{"formula": "MgNiAs", "sg": "No. 216", "xc": "r2SCAN", "computed electronic band gap [eV]": 0.0}
{"formula": "Au2V", "sg": "No. 63", "case": "ε = -4.5% along [100], all other strain components zero", "xc": "PET-OMat-S (machine-learned potential)", "remark": "doubtful", "ΔE vs. the undeformed cell [meV per atom]": 27.09, "uniaxial stress (tension positive) [GPa]": -12.68}